thermal ALD of Ni2Al3 on Al-terminated Ni2Al3(10-11) from Ni(acac)2, then Al(CH3CH(CH2)CH3)3 (doses: 10 Pa for 2 s then 100 Pa for 10 s, with 5 s purges, acac: acetylacetonate) was studied in a mean-field microkinetic model on optB88-vdW//rev-vdW-DF2 (worse than guessing on published processes) (remark: this model missed its lab check; the precursor already loosens a ligand as it lands; the model has no sink for the precursor's carbon, so any that stays limits growth; no growth of Ni2Al3, with solid C favoured; that may be false, as this functional puts deposition too far uphill; the co-reactant alone keeps depositing its own metal), where its net number of Al atoms deposited per unit area per cycle at 200 °C equals 0.00 atoms/nm², its net number of Ni atoms deposited per unit area per cycle at 200 °C equals 0.00 atoms/nm², its net number of Al atoms deposited per unit area per cycle at 300 °C equals 0.00 atoms/nm² and its net number of Ni atoms deposited per unit area per cycle at 300 °C equals 0.00 atoms/nm². Within a mean-field microkinetic model on r2SCAN+rVV10//rev-vdW-DF2 (worse than guessing on published processes), thermal ALD of NiAl on Al-terminated NiAl(100) from Ni(Me-amd)2, then AlH3(N(CH3)3) (doses: 10 Pa for 2 s then 100 Pa for 10 s, with 5 s purges, Me-amd: N,N'-dimethylacetamidinate) (remark: this model missed its lab check; growth from the precursor alone may be false; the precursor already loosens a ligand as it lands; the model has no sink for the precursor's carbon, so any that stays limits growth; saturation is unsure, as dense layers rebuild the surface; the cycles deposit an excess of the co-reactant's metal, off the film's composition, with solid AlN favoured; the amount may depend on the film's assumed reach; the co-reactant alone keeps depositing its own metal) is found to have a net number of Al atoms deposited per unit area per cycle at 400 °C of 8.3e+06 atoms/nm² and a net number of Ni atoms deposited per unit area per cycle at 400 °C of 4.3 atoms/nm². ZrAl3 by thermal atomic layer deposition, ZrF4, Al(CH3)3 (AB sequence), on Al-terminated D0_23-ZrAl3(110) (doses: 10 Pa for 2 s then 100 Pa for 10 s, with 5 s purges) was studied in a mean-field microkinetic model on r2SCAN+rVV10//rev-vdW-DF2 (worse than guessing on published processes) (remark: this model missed its lab check; saturation is unsure, as dense layers rebuild the surface; no growth of ZrAl3, with solid ZrC favoured; that may be false, as this functional puts deposition too far uphill), where its net number of Al atoms deposited per unit area per cycle at 200 °C equals 0.029 atoms/nm² and its net number of Zr atoms deposited per unit area per cycle at 200 °C equals 0.013 atoms/nm². Within a mean-field microkinetic model on RPBE//rev-vdW-DF2 (worse than guessing on published processes), thermal ALD of CuAl on Al/Cu-terminated η2-CuAl(001) (axes b < c < a) from [Cu(iPr-amd)]2, then AlH3(N(CH3)3) (doses: 10 Pa for 2 s then 100 Pa for 10 s, with 5 s purges, iPr-amd: N,N'-diisopropylacetamidinate) (remark: this model missed its lab check; growth from the precursor alone may be false; the precursor already loosens a ligand as it lands; the model has no sink for the precursor's carbon, so any that stays limits growth; the cycles deposit an excess of the co-reactant's metal, off the film's composition; the co-reactant alone keeps depositing its own metal) is found to have a net number of Al atoms deposited per unit area per cycle at 200 °C of 130000 atoms/nm², a net number of Cu atoms deposited per unit area per cycle at 200 °C of 0.82 atoms/nm², a net number of Al atoms deposited per unit area per cycle at 300 °C of 1.7e+06 atoms/nm², a net number of Cu atoms deposited per unit area per cycle at 300 °C of 2.7 atoms/nm², a net number of Al atoms deposited per unit area per cycle at 400 °C of 3.8e+06 atoms/nm² and a net number of Cu atoms deposited per unit area per cycle at 400 °C of 3.7 atoms/nm².